Calculated properties

CH2C(CH)N adsorbed on Al/Cu-terminated θ-CuAl2(101) by RPBE//rev-vdW-DF2 (remark: the same calculation in rev-vdW-DF2 missed its lab check) → formation energy referenced to gas-phase CH₄, NH₃ and H₂ 4.72 eV
pristine Ir(111), surface Ir atom (bonded to 9 Ir, and to Cu of the adsorbate; level with the adsorbate-free surface's top heavy atom; one of 3 alike) beside the adsorbed product of the step Cu(acac)2 → Cu(acac)* + acac*, coverage 0.98 per nm² by r²SCAN on r²SCAN+rVV10 geometries (remark: the product may have lower forms) → ground-state q_Bader(Ir) -0.10 e, Bader charge on Ir in the core-hole state, including the charge of the hole -0.26 e
IrO₂ [P4₂/mnm], Cl bound to the O vacancy by RPBE on rescaled r²SCAN geometries (remark: not checked against measurements) → log₁₀(N_vac/N_host) for a trapped Cl fraction of 0.5 at T = 100 °C -82.0, log₁₀(N_vac/N_host) for a trapped Cl fraction of 0.5 at T = 400 °C -45.3, log₁₀(N_vac/N_host) for a trapped Cl fraction of 0.5 at T = 800 °C -28.2
aq. reaction forming SiF₄ plus Hf(OH)₄ from HF plus SiF₃(OHf(OH)₃), undissociated molecules at 1 mol/L in pure water, no explicit solvent by PBE0-D3(BJ)/SMD//B3LYP-D4 (remark: checked against only a few measurements; the continuum hydrates HF too weakly) → Gibbs free energy change for the reaction at 25 °C 17.5 kJ/mol
the gas-phase abstraction Ru(cymene)(tmm) + CH3 → Ru(cyclo[C(CH(CH3)2)CHCHC(CH2)CHCH])(tmm) + CH4, cymene: p-cymene, tmm: trimethylenemethane by transition-state theory with Eckart tunneling on ωB97M-V//ωB97X-D3(BJ) (remark: not checked against measurements) → decadic logarithm of the fraction of reactive collisions in the infinite-pressure limit at 100 °C -10.3, decadic logarithm of the fraction of reactive collisions in the infinite-pressure limit at 200 °C -9.3, decadic logarithm of the fraction of reactive collisions in the infinite-pressure limit at 300 °C -8.6, decadic logarithm of the fraction of reactive collisions in the infinite-pressure limit at 400 °C -8.0
antiferrodistortive SrTiO₃, Co replacing Ti, charge -1, spin 2, about C1 symmetry, nucleus: Ti with 6 O at 1.87 to 2.06 Å, 3.88 Å from the atom with the most spin by DD-PBE0 on HSE06 geometries (remark: the ground state is unsure; some of the distortion may be the host's own) → local spin population from Voronoi analysis 0.013 electrons
pristine (110) surface of rutile TiO₂, ordered monolayer of the carboxylic acid C8H8O2 (R-COOH → RCOO* + H*, R = benzyl, H* on a surface anion), 2.61 molecules per nm², 1 per cell by optB88-vdW on rev-vdW-DF2 geometries (remark: not checked against measurements; sensitive to the slab's thickness) → average reaction energy per adsorbate (uncoated surface and gas as reference, negative = favourable) -2.47 eV
amorphous mixed oxide of indium, gallium and zinc in the atomic proportions 1:3:2, In atom (bonded to 5 O at 2.04 to 2.17 Å), defect-free, quenched sample 6 by LAK on r²SCAN geometries (remark: such values missed their lab check, which had only other elements; a learned potential made the glass) → ¹¹⁵In nuclear quadrupole coupling constant (C_Q) 281 MHz
OH-terminated a-InGaZnO₄, reconstructed, with 3.4 F/nm² substituted for OH, recoil ejection of InF from the surface, kick along the outward normal to the group InF as a whole, which has 4 In-O and 1 In-F bonds to the surface and whose In lies 1.99 Å below the highest atom, 1.16 nm² cell at 0 K, one trajectory after a recoil of 8.959 eV, the departing fragment being the kicked atoms with any ligands that hung on them, less any that have broken away by r²SCAN molecular dynamics (remark: may be off, as the trajectory didn't conserve energy well; a learned potential made the glass) → normal-component kinetic energy of the leaving fragment at 193.3 fs 0.24 eV, normal-component kinetic energy of the leaving fragment at 269.8 fs 0.46 eV, normal-component kinetic energy of the leaving fragment at 335.8 fs 0.34 eV, normal-component kinetic energy of the leaving fragment at 421.3 fs 0.25 eV, normal-component kinetic energy of the leaving fragment at 497.8 fs 0.39 eV
low-cristobalite SiO₂ (101) facet terminated by single silanols at 4.9/nm², C atom (in C9H17N2O3Zr; bonded to 3 H and N; one of 4 alike) of the adsorbed product of the step O-Zr(C5H5)(NMe2)2* + O3 → O-Zr(NMe2)2(C5H5O3)* (earlier: ZrCp(NMe2)3 binds at O-H and loses NMe2 as HNMe2), coverage 0.61 per nm² by HSE06 ΔSCF on r²SCAN+rVV10 geometries (remark: its lab check passed, but had no case like this; the product may have lower forms) → C 1s core-level binding energy (CLBE, from the surface's pre-adsorption vacuum level, aligned to one measured peak) 290.84 eV
oxygen vacancy with F added, close to the interface between Al₂O₃ and As-terminated In₀.₅Ga₀.₅As(001), 1.8 Å into the amorphous Al2O3 from interface 1, the upper As-terminated (001) face of In0.5Ga0.5As against Al2O3 by HSE06 (remark: one site in one model; not checked against measurements) → binding energy of F relative to an interstitial F 4.9 Å into the amorphous Al₂O₃, E_F at the valence-band maximum of In₀.₅Ga₀.₅As (positive = bound) 2.18 eV, binding energy of F referenced to interstitial F (4.9 Å into the amorphous Al₂O₃), Fermi energy at mid-gap of In₀.₅Ga₀.₅As, positive = bound 1.66 eV, E_b,F (positive if bound) w.r.t. interstitial F 4.9 Å into amorphous Al₂O₃ at E_F = E_C(In₀.₅Ga₀.₅As) 1.19 eV
amorphous mixed oxide of indium, gallium and zinc in the atomic proportions 1:1:4, Zn atom (bonded to 4 O; 3.55 Å from the defect) at an O vacancy (charge +2; the missing O was bonded to 1 In and 3 Zn; nearest metals Zn at 1.8 Å, Zn at 2.0 Å, Zn at 2.2 Å, In at 2.4 Å and Ga at 3.5 Å) by HSE06 on r²SCAN geometries (remark: such values missed their lab check; a learned potential made the glass) → ⁶⁷Zn quadrupolar coupling constant C_Q 17.5 MHz